Computed values

With HSE06, we obtain for the boron interstitial in α-quartz SiO₂ (total magnetic moment 1 μB for q = 0 and 0 μB for q = -1, metastable configuration at q = 0) (remark: one charge is never the lowest (negative U); one vibration describes it poorly; such barriers missed their lab check, and real ones can be far lower) an activation barrier for capture of a hole at charge -1, Marcus model of 0.97 eV.